Simulation summary

At the HSE06+D3 level, monoclinic ZrSSe (space group P21/m) shows a shortest distance from Se to its first shell of neighbours of 2.677 Å and a longest distance from Se to its first shell of neighbours of 2.691 Å.